Within DFT (r2SCAN), wadsleyite (Mg₂SiO₄) (+1.2% biaxial strain in the (001) plane) (remark: doubtful) is found to have a harmonic average of the effective mass of holes over crystal directions of 2.314 mₑ.

Pb₃CdSSe₃ (Imm2) (+2% uniaxial strain along [100], other dimensions held) was studied in rVV10 (remark: doubtful), where its harmonic average of the effective mass of holes over crystal directions equals 0.257 mₑ.

Cs₂KYBr₆ (Fm-3m) (+1.2% biaxial strain in the (001) plane) was studied in r2SCAN-L (remark: doubtful), where its harmonic average of the effective mass of holes over crystal directions equals 2.126 mₑ.

SrTiV₂O₈ (P-3) (on the lattice of SrGeV2O8) was studied in DFT-PBEsol, where its harmonic average of the effective mass of holes over crystal directions equals 3.779 mₑ.